Calculated properties

Calculations on Y4Sb2S3 (space group P-3m1) with r2SCAN+D3(BJ) yield a density of 4.711 g/cm³, a mean distance to the nearest neighbour of 2.810 Å, a lattice constant a of 4.170 Å, a lattice constant c of 16.28 Å and a mean distance from the Y site to its first shell of neighbours of 2.846 Å.